1. Zr3Ni (Cmcm), spin polarization neglected: r2SCAN density 6.89 g/cm3, E_coh 5.58 eV atom⁻¹, electronic DOS g(E_F) 1.11 per eV per atom
2. La2InBr (R-3m): r2SCAN+rVV10 density 6.07 g/cm3, E_coh 4.19 eV atom⁻¹, electronic DOS g(E_F) 0.58 per eV per atom
3. Ba2Y2Pd3Au (Pmm2): r2SCAN density 7.32 g/cm3, formation energy ΔE_cp relative to the most competing phases 71 meV/atom, E_coh 4.24 eV atom⁻¹, electronic DOS g(E_F) 0.55 per eV per atom
4. CaBiO2Br (I4mm): r2SCAN density 6.06 g/cm3, E_coh 4.39 eV atom⁻¹
5. KScO2 (R-3m): r2SCAN density 3.54 g/cm3, formation energy ΔE_cp relative to the most competing phases -108 meV/atom, E_coh 5.66 eV atom⁻¹ [experiment: density 3.46 g/cm³ (α-NaFeO2 type, powder)]
6. PoOBr2 (P21/m): r2SCAN+rVV10 density 5.83 g/cm3, formation energy ΔE_cp relative to the most competing phases -34 meV/atom, E_coh 2.85 eV atom⁻¹
7. K4GeO4 (P-1): r2SCAN density 2.95 g/cm3, formation energy ΔE_cp relative to the most competing phases -61 meV/atom, E_coh 3.89 eV atom⁻¹
8. NaLaPo2 (Fd-3m): r2SCAN+rVV10 density 6.61 g/cm3, formation energy ΔE_cp relative to the most competing phases -35 meV/atom, E_coh 3.94 eV atom⁻¹
9. Nd4Ni2PbSb3 (Cmm2): r2SCAN density 7.78 g/cm3, formation energy ΔE_cp relative to the most competing phases 42 meV/atom, electronic DOS g(E_F) 0.36 per eV per atom
10. Ba4Ge4H (P21/m): r2SCAN+rVV10 density 5.27 g/cm3, formation energy ΔE_cp relative to the most competing phases 11 meV/atom, E_coh 3.76 eV atom⁻¹, electronic DOS g(E_F) 0.26 per eV per atom
11. Tb2HfN2S2 (P2/m): r2SCAN density 7.59 g/cm3, formation energy ΔE_cp relative to the most competing phases 42 meV/atom
12. KNbTe2 (P63/mmc): r2SCAN+rVV10 density 5.76 g/cm3, formation energy ΔE_cp relative to the most competing phases 42 meV/atom, E_coh 3.96 eV atom⁻¹